First-principles data

clean Si(111)-2×2 with adatoms, band of the antisymmetric deformation of GeH3 bonded to Si (2 modes per cell) at the reacting site after the step GeH4(g) → GeH3* + H* (at an adatom and the nearest rest atom (bare Si and bare Si)), 1.5 nm² cell / DFT-PBEsol (remark: not checked against measurements; the product may have lower forms) / IR intensity per cell with the field normal to the surface: 0.0 km/mol
free-standing (100) slab of antipolar orthorhombic (Pbca) HfO2 with 3 cation layers, clean slab, indexed to a 10.0 × 5.2 × 5.0 Å bulk cell / HSE06 on r2SCAN+rVV10 geometries (remark: this method missed its lab check; it may have no barrier to the lower form; only metastable; the k-mesh can miss a band edge) / bulk-referenced ionization potential on the side with the higher vacuum level: 8.85 eV / ionisation energy from the bulk band edge (face with the lower vacuum level): 8.60 eV
Cu (Fm-3m), Ti-H pair (Ti on Cu's site and interstitial H), 108-site supercell, 4.05 Å apart, sharing 1 host neighbour, H beside 6 Cu / DFT-r2SCAN (remark: not checked against measurements) / pair binding energy (positive when binding is favorable): 0.028 eV
gaseous CrO2, name: chromium dioxide / binary-encounter-Bethe (BEB) theory on Hartree-Fock orbitals with an ωB97M-V threshold (remark: not checked against measurements; its ionization threshold is unsure; Hartree-Fock's electronic state may differ from DFT's) / Maxwellian EII rate coefficient at kT_e = 2 eV: 5e-17 m³/s / Maxwellian EII rate coefficient at kT_e = 3 eV: 5.3e-16 m³/s / Maxwellian EII rate coefficient at kT_e = 5 eV: 4.4e-15 m³/s / Maxwellian EII rate coefficient at kT_e = 10 eV: 2.8e-14 m³/s
bare Mo(110) versus α-cristobalite SiO2(101) with 4.9 Si-H per nm², initial uptake of MoCl5 with no inhibitor, gas-phase precursor at a pressure of 10 Pa / transition-state theory on rev-vdW-DF2//r2SCAN+rVV10 (no better than guessing on published processes) (remark: this method missed its lab check on sticking probabilities; first steps on ideal surfaces, not a film's selectivity; the limits are for a further step that takes 1 s or no time; this approach missed its lab check on selectivity; uptake on Mo(110) may be too high) / lower limit of log10 of the uptake rate on Mo(110) over that on H-terminated cristobalite (250 °C): 10 / lower limit of log10 of the uptake rate on Mo(110) over that on H-terminated cristobalite (400 °C): 8.8 / lower limit of log10 of the uptake rate on Mo(110) over that on H-terminated cristobalite (550 °C): 8 / upper limit of log10 of the uptake rate on Mo(110) over that on H-terminated cristobalite (250 °C): 14.5 / upper limit of log10 of the uptake rate on Mo(110) over that on H-terminated cristobalite (400 °C): 12.3 / upper limit of log10 of the uptake rate on Mo(110) over that on H-terminated cristobalite (550 °C): 10.9
Cu grain-boundary diffusion in the (11-23)[1-100] symmetric tilt GB of HCP Ru / DFT-r2SCAN (remark: this method missed its lab check) / energy of substitutional Cu above the most favourable Cu configuration there: 0.00 eV / energy of the Cu–vacancy pair on the Ru lattice sites above the Cu ground-state configuration there: 1.57 eV / interstitial or interstitialcy Cu defect energy, with the most stable Cu state there as zero: 1.36 eV
F adatom overlayer on Rh(211), simulation cell of 1.07 nm² in the surface plane / rev-vdW-DF2 (remark: lies above a mixture of thinner and denser layers in rev-vdW-DF2) / work function of the adsorbate-covered surface at 11.2 per nm²: 7.24 eV / average QTAIM (Bader) charge per adsorbate at 11.2 nm⁻²: -0.55 e
the gas-phase dissociation InMe3(OMe2) → InMe3 + Me2O / PBE0-D3(BJ)//ωB97X-D3(BJ) (remark: not checked against measurements) / D_0: 0.47 eV
ZnGaInO4 (P2/m, #10), Zn on the Ga site next to Zn on the Ga site, Ga and Zn ordered in rows, charge +1, spin 3/2, about Cs symmetry, nucleus: In with 6 O at 2.15 to 2.23 Å, 6.59 Å from the atom with the most spin / DD-PBE0 on HSE06 geometries (remark: the isotropic part lacks core polarization) / Fermi contact hyperfine parameter a of ¹¹⁵In: -15.3 MHz / axial component of the ¹¹⁵In hyperfine tensor, (A∥ − a_iso)/2: 0.22 MHz
non-crystalline In–Ga–Zn oxide with [In]:[Ga]:[Zn] = 5:1:3, In atom (with a share of the trapped electrons; neighbours O at 2.06, 2.13 and 2.20 Å; nearest metal Zn at 2.56 Å; 2.83 Å from the defect) at interstitial H (charge -1; as a hydroxyl; nearest metals Zn at 2.7 Å, In at 2.8 Å, In at 2.8 Å, In at 2.8 Å and Zn at 2.9 Å) / DFT-r2SCAN (remark: a learned potential made the glass; it may ionize in a larger cell; metals trap two of the electrons, and in HSE06 such forms are almost never as stable as charge +1; includes a lasting rearrangement of the glass) / change in atomic-sphere s occupancy Δn_s (same atom, with the defect minus without): 0.20
transition state of the gas-phase silylation SiH2Cl2 + SiH2Cl2 → SiH2ClSiHCl2 + HCl, via the spin-singlet route / ωB97X-D3(BJ) / breaking silicon–chlorine bond distance: 2.50 Å / MBO(Si–Cl) for the breaking bond: 0.53 / breaking hydrogen–silicon bond distance: 1.78 Å / MBO(H–Si) for the breaking bond: 0.32 / Si···Si distance (forming bond): 2.59 Å / forming Si···Si Mayer bond order: 0.50
single copper adatom on Mo(110) whose surface layer is a quarter Ru / r2SCAN+rVV10 (remark: the added element's arrangement is assumed) / nearest-neighbour distance to Mo at the saddle point for the most facile hop: 2.46 Å / adatom height at the transition state of the easiest hop, relative to the clean surface's outermost atom: 1.98 Å / Bader charge at the saddle point for the most favorable hop: -0.21 e / absolute Hirshfeld spin moment of the adatom at the saddle point of the easiest hop: 0.00 μB